| compound | symmetry | case | theory | remark | result |
|---|---|---|---|---|---|
| La5Cu4As4O4Cl2 | I4/mmm, #139 | r²SCAN geometry | r²SCAN | - | resistivity–mean free path product for transport along a, constant-λ approximation 38.5 ×10⁻¹⁶ Ω m²; resistivity–mean free path product for transport along c, constant-λ approximation 1.88e+06 ×10⁻¹⁶ Ω m²; ρ×λ figure of merit (constant mean free path, from the isotropic average of the conductivity tensor) 57.7 ×10⁻¹⁶ Ω m² |
| LuAlSi | Cmcm | - | r²SCAN | not checked against measurements | resistivity–mean free path product for transport along a, constant-λ approximation 12.5 ×10⁻¹⁶ Ω m²; product of bulk resistivity and electron mean free path for current along b, with constant mean free path 30.3 ×10⁻¹⁶ Ω m²; resistivity–mean free path product for transport along c, constant-λ approximation 20.5 ×10⁻¹⁶ Ω m²; orientation-averaged ρ₀λ figure of merit in the constant-mean-free-path approximation 18.6 ×10⁻¹⁶ Ω m² |
| YCoGe2 | Cmcm, #63 | - | r²SCAN | not checked against measurements | resistivity–mean free path product for transport along a, constant-λ approximation 11.6 ×10⁻¹⁶ Ω m²; product of bulk resistivity and electron mean free path for current along b, with constant mean free path 36.2 ×10⁻¹⁶ Ω m²; resistivity–mean free path product for transport along c, constant-λ approximation 9.30 ×10⁻¹⁶ Ω m²; orientation-averaged ρ₀λ figure of merit in the constant-mean-free-path approximation 13.5 ×10⁻¹⁶ Ω m² |
| CaNiIn4 | Cmcm, #63 | - | RPBE | not checked against measurements | resistivity–mean free path product for transport along a, constant-λ approximation 13.4 ×10⁻¹⁶ Ω m²; product of bulk resistivity and electron mean free path for current along b, with constant mean free path 20.2 ×10⁻¹⁶ Ω m²; resistivity–mean free path product for transport along c, constant-λ approximation 16.9 ×10⁻¹⁶ Ω m²; orientation-averaged ρ₀λ figure of merit in the constant-mean-free-path approximation 16.4 ×10⁻¹⁶ Ω m² |
| monoclinic cobalt monogermanide | - | - | HSE | not checked against measurements; this method has a lower state, which isn't used | ρλ product (constant mean free path), xx, along a 43.6 ×10⁻¹⁶ Ω m²; ρ·λ figure of merit along b (yy, constant mean free path) 6.00 ×10⁻¹⁶ Ω m²; zz component of the ρλ product, constant mean free path approximation 17.9 ×10⁻¹⁶ Ω m²; ρλ product (constant mean free path), xz 0.869 ×10⁻¹⁶ Ω m²; orientation-averaged ρ₀λ figure of merit in the constant-mean-free-path approximation 12.2 ×10⁻¹⁶ Ω m² |
| Ni2AuSn4 | R-3m | - | HSE | not checked against measurements | resistivity–mean free path product for transport along a, constant-λ approximation 10.3 ×10⁻¹⁶ Ω m²; resistivity–mean free path product for transport along c, constant-λ approximation 23.3 ×10⁻¹⁶ Ω m²; orientation-averaged ρ₀λ figure of merit in the constant-mean-free-path approximation 12.7 ×10⁻¹⁶ Ω m² |